Calculated properties

compound; case; theory; bond length N-Ga (the shortest at the defect, 64-site cell, one k-point) [Å]
ZB gallium arsenide; N_{As}-V_{As} complex, charge state +3, Cs symmetry; HSE06 at r2SCAN's lattice; 1.960